Simulation summary

[r2SCAN with semicore states] amorphous InGaZnO4 with a low mass density of 4.75 g cm⁻³, Ga atom (bonded to 4 O at 1.81 to 1.95 Å) (the higher in coupling of 2 such), undefected host, quenched structure no. 4 (remark: such values missed their lab check; a learned potential made the glass): ⁷¹Ga NMR quadrupolar coupling parameter C_Q = 26.1 MHz